Simulation summary

compound & space group & theory & mean density of states in a window of roughly ±0.4 eV centred on E$_F$ [states/eV per atom] \\
\hline
Co$_8$C$_3$N & No. 12 & OFR2 & 1.004 \\